Simulation summary

We ran r²SCAN on Pd-doped Σ13 (510)[001] symmetric tilt grain boundary in bcc Mo (solute coverage of one atom per 0.76 nm²) (remark: not checked against measurements) and found that its E(solute at its most stable site on either fracture surface) − E(solute on a substitutional site in bulk Mo) is -2.25 eV.

When the reaction WCl5 → WCl4* + Cl* on clean W(110) (1.13 nm² supercell) is calculated with rev-vdW-DF2//r2SCAN+rVV10 (remark: not checked against measurements), the reaction energy from the separated reactants to the adsorbed products is -5.73 eV.